DFT results

Within DFT (r2SCAN), InSb:Sc (F-43m, N_Sc = 4.5×10²⁰ cm⁻³, 3.12% of In sites) (periodic dopant array, charge state q = 0, cell fixed to the undoped r2SCAN+rVV10 lattice, no SOC) (remark: not checked against measurements) is found to have a free carriers per dopant in the host bands of 0.00.
4H-SiC (P63mc) with Tl on 1.56% of the C sites (7.6×10²⁰ cm⁻³) (periodic array of neutral dopants, site beside 4 Si (hexagonal), at the undoped r2SCAN lattice, site symmetry 3m, no spin-orbit coupling) was studied in HSE06 on r2SCAN geometries (remark: not checked against measurements; another form is close in energy, and other methods may prefer it; one dopant per cell can't show mixed charge states), where its free carriers per dopant in the host bands equals 0.00.
Within TASK on r2SCAN+rVV10 geometries, 2H-WSe2 (P63/mmc) with Re on 2% of the W sites (3.2×10²⁰ cm⁻³) (bulk layered crystal, periodic array of neutral dopants, at the undoped r2SCAN+rVV10 lattice, site symmetry mm2, no spin-orbit coupling) (remark: not checked against measurements; another form is close in energy, and other methods may prefer it; one dopant per cell can't show mixed charge states) is found to have a free carriers per dopant in the host bands of 0.00.
GaAs (F-43m) with Sc on 6.25% of the Ga sites (1.4×10²¹ cm⁻³) (periodic array of neutral dopants, at the undoped r2SCAN lattice, no spin-orbit coupling) was studied in TASK on r2SCAN geometries (remark: not checked against measurements), where its free carriers per dopant in the host bands equals 0.00.
orthorhombic Pmc2₁ MgZnO<sub>2</sub> with W at 1.3×10²¹ cm⁻³ on 6.25% of Mg sites (ordered alloy host, neutral dopants in a periodic supercell, lattice fixed at undoped r2SCAN values, C<sub>s</sub> site, without spin-orbit coupling) was studied in TASK on r2SCAN geometries (remark: not checked against measurements; another form is close in energy, and other methods may prefer it; one dopant per cell can't show mixed charge states), where its free carriers per dopant in the host bands equals 0.00.
Within HSE06 on r2SCAN geometries, 3C-SiC (F-43m) with Pb on 6.25% of the Si sites (3.0×10²¹ cm⁻³) (periodic array of neutral dopants, at the undoped r2SCAN lattice, no spin-orbit coupling) (remark: not checked against measurements) is found to have a free carriers per dopant in the host bands of 0.00, a calculated band gap of the pristine host of 2.223 eV and a calculated doped-supercell band gap (filled to empty bands, sampled k-points) of 2.271 eV.
heavily Ti-doped Si<sub>3</sub>Ge (P-4m2) with 6.25% substitution on the Ge sublattice (7.5×10²⁰ cm⁻³) (ordered alloy, periodic dopants in charge state q = 0, undoped lattice parameters from r2SCAN, w/o SOC) was studied in HSE06 on r2SCAN geometries (remark: not checked against measurements), where its free carriers per dopant in the host bands equals 0.00, its calculated band gap of the pristine host equals 0.908 eV and its calculated doped-supercell band gap (filled to empty bands, sampled k-points) equals 0.930 eV.
2H-WS<sub>2</sub> (P63/mmc) doped on the S site to Te/(Te + S) = 6.25% (2.3×10²¹ cm⁻³) (periodically doped bulk layered solid, neutral dopants, cell held at the pristine r2SCAN+rVV10 size and shape, no spin-orbit interaction) was studied in TASK on r2SCAN+rVV10 geometries (remark: not checked against measurements), where its free carriers per dopant in the host bands equals 0.00.